DFT results

Formula & Symmetry & System & Theory & Remark & Result \\
\hline
Y₃Au₂Ga & P4/mmm & -0.75% [100] uniaxial strain & LDA & - & mean atomic volume 22 A^3/atom \\
PdAuZn & Cm & -2.25% biaxial strain parallel to (001), zero out-of-plane strain & r²SCAN & - & ⟨d_NN⟩ 2.626 Å; minimum first-shell coordination distance d_min of Zn 2.587 Å; maximum distance from Zn to its first-shell neighbors 2.962 Å \\
RuPtO4 & Cmmm & +2.4% biaxial strain in the (001) plane & SevenNet-0 (machine-learned potential) & - & lowest ω_opt(Γ) (< 0 if imaginary) 131.1 1/cm \\
SiS₂ & P4₂/nmc & at the lattice parameters of GeS₂ & PBEsol+D3 & - & calculated smallest direct gap 1.696 eV \\
MgY2HfO6 & R3 & - & PBEsol & - & formation enthalpy -3.4 eV atom⁻¹ \\
K₅InO₂S & P4/mmm & - & PBEsol+D3 & - & density of states within about 0.2 eV of the Fermi energy 0.286 states/eV per atom \\
Au₆Cu & P4/mmm & - & SOGGA & - & density of states within about 0.2 eV of the Fermi energy 0.287 states/eV per atom \\
ZnIn₂SnP₄ & I-42m & - & r²SCAN & - & unit-cell parameter a 5.776 Å; lattice constant c 11.59 Å; crystal density 4.618 g/cm3; ⟨d_NN⟩ 2.451 Å \\
Ca2Sb2O7 & P-1 & - & mTASK & - & electron band mass 0.54 m₀ \\
Ca2Co3Cu & R-3m & - & HSE06 & - & formation enthalpy 0.0 eV atom⁻¹ \\
Ni₃Zn₃Si & R-3m & at the lattice parameters of Ni₃Zn₃Ga & rev-vdW-DF2 & - & magnetization M 0.0 μB per atom \\
AlB₂PAs₂ & Imm2 & at 15 gigapascals & r²SCAN & without LO-TO splitting & highest Γ-point phonon frequency 803 1/cm \\
BaCdCu₂O₄ & Cmmm & - & HSE06 & - & mean atomic volume 16 A^3/atom \\
GaB₃N₄ & P-43m & - & BEEF-vdW & - & calculated band gap 4.0 eV \\
ordered Ba₀.₂₅Sr₀.₇₅O₂ & Immm & - & r2SCAN+D3(BJ) & - & electron band mass 0.61 m₀ \\
CaAg₂GeSi & I4mm & - & HSE06 & - & calculated band gap 0.0 eV \\